| crystal | space group | case | method | remark | result |
|---|---|---|---|---|---|
| SnKH (100) surface | Ama2, No. 40 | t_film = 7.0 Å | TASK | - | E_vac − E_VBM 2.36 eV |
| Sb3Te2Se2 | C2/m, No. 12 | - | GGA-PBEsol | - | average DOS within approximately ±0.4 eV of the Fermi level 0.376 states/eV per atom; GH 13.11 GPa; Young's modulus (Voigt–Reuss–Hill average) 34.88 GPa; Poisson's ratio (Voigt–Reuss–Hill average) 0.330 |
| Cu4Ba2GeSb3 | C222, No. 21 | substitutional Bi impurity at the Sb site (Bi_Sb) (4-fold site), substituted fraction x = 1/9 | HSE | - | substitution energy 0.36 eV |
| ZnCo2Si | P4/mmm, No. 123 | - | GGA-PBEsol | - | V/N 10.8 Å³/atom |
| LiBa2Sr2Bi3O12 | Fmmm | - | r²SCAN | - | E_f -2.00 eV/atom |
| thortveitite-type Sc2Ge2O7 | C2/m | - | SOGGA11 | - | calculated maximum bandgap in the neighbourhood of the Fermi energy 4.774 eV; calculated electronic gap between occupied and empty levels 4.774 eV |
| Hf6InAl | P4/mmm | Pb substituting for Al, 1 in 4 | vdW-DF3-opt1 | - | average DOS within approximately ±0.4 eV of the Fermi level 0.840 states/eV per atom |
| ordered InP0.8Sb0.2 (010) surface | Cm, No. 8 | t_film = 6.4 Å | r²SCAN | - | E_vac − E_VBM 5.26 eV |
| MoTaSi (100) surface | Pnma, No. 62 | t_film = 10.2 Å | GGA-PBEsol | - | average DOS within approximately ±0.2 eV of the Fermi level 0.734 states/eV per atom |
| Mo8Ti (100) surface | C2/m, No. 12 | t_film = 6.0 Å | HSE | - | calculated band gap Eg 0.00 eV |
| InY5Te4 | - | (001) surface slab, ~9 Å thick, indexed on the ordered crystal's axes, outermost In replaced by Tl | r²SCAN | - | average DOS within approximately ±0.2 eV of the Fermi level 0.374 states/eV per atom |
| Y8C3N | R-3m, No. 166 | - | r²SCAN | - | lattice parameter a 7.180 Å; cell parameter along the c axis 18.16 Å |
| CuAlF6 | R-3 | - | SevenNet-l3i5 (machine-learned potential) | - | lowest optical phonon frequency at Γ (imaginary shown as negative) 131.5 1/cm |
| Mo2WTa3 (110) surface | P4/mmm, No. 123 | t_film = 6.8 Å | r²SCAN | - | work function φ 4.74 eV |
| Ti3Zr4N7 | P-1, No. 2 | substitutional Bi impurity at the Ti site (Bi_Ti) (site 2 of 2), substituted fraction x = 1/6 | DFT-LDA | doubtful: it includes the strain energy of another functional's geometry | substitution energy 8.55 eV |
| monoclinic barium bismuthate | C2/m, No. 12 | substitutional C impurity at the O site (C_O) (3-fold site), x_C = 8.33% | GGA-PBEsol | - | average DOS within approximately ±0.4 eV of the Fermi level 0.191 states/eV per atom |
| MgSr2Sb2 | Cmc2_1, No. 36 | - | HSE | - | E_f -1.07 eV/atom |
| VB3 (001) surface | C2/m, No. 12 | t_film = 16.5 Å | BLYP | - | work function φ 4.06 eV |
| GdPd2Si | Pnma | - | GGA-PBEsol | - | E_f -1.00 eV/atom |
| Cu3Al | Pm-3n | Pb substituting for Al, 1 in 8 | GGA-PBEsol | - | substitution energy 1.44 eV |
| K2MgH4 | I4/mmm | (001) surface, 13.4 Å film | r²SCAN | - | surface energy 0.14 J m⁻² |
| KOsF6 | R-3m | - | HSE | - | calculated band gap Eg 3.50 eV |
| AuNb (100) surface | Cmme, No. 67 | t_film = 7.2 Å | GGA-PBEsol | - | surface energy 2.02 J m⁻² |
| ScFe5Ga7 | Cm | neutral Sc-on-Ga antisite (next to 5 Fe, 5 Ga and 2 Sc), 26-atom cell | v2-sregTM | - | average DOS within approximately ±0.4 eV of the Fermi level 0.539 states/eV per atom; spin polarisation of the electronic states near the Fermi level -12.37 %; total magnetic moment per cell 18.41 μB; largest atomic spin magnetic moment 2.349 μB |